Task: estimate the GW (G0W0 from r2SCAN) result for Mg1 Se2 Sn1 (#166).
Answer: calculated band gap E_g 0.82 eV